Computed values

DFT (r2SCAN) predicts that Sr2CaSbN (space group P4/mmm) has a density ρ of 4.45 g cm⁻³ and a decomposition energy (negative if stable) of 16 meV atom⁻¹.

r2SCAN+rVV10 gives S7 Si3 (space group P1) a density ρ of 2.13 g cm⁻³, a decomposition energy (negative if stable) of 6 meV atom⁻¹ and a cohesive energy per atom of 4.27 eV/atom.